Ti2Nb (001) (I4/mmm, #139), slab thickness = 4.4 Å
functional: DFT (LDA)
remark: doubtful: it includes the strain energy of another functional's geometry
E_surf: 1.93 J m-2

MgZrN2 (I41/amd), (110) surface, 7.9 Å film
functional: HISS
remark: doubtful: it includes the strain energy of another functional's geometry
E_surf: 3.04 J m-2

V10Mn (001) (C2/m, #12), slab thickness = 4.9 Å
functional: MACE-MPA-0 (machine-learned potential)
E_surf: 2.86 J m-2

Rh2CoAl (11-20) (P3m1, #156), slab thickness = 6.7 Å
functional: DFT (r2SCAN)
E_surf: 2.12 J m-2